substitutional Al on the Sc site at the Σ5 (210)[001] symmetric tilt grain boundary in L1₂-ordered Al3Sc, minimum-energy site, area per antisite 1.12 nm² by r2SCAN meta-GGA -> d_min(Al-Al) from the antisite atom 2.61 angstrom, nearest-neighbour Al-Sc distance of the antisite atom 2.88 angstrom, site volume of the Al antisite atom by Voronoi analysis 17.9 Å³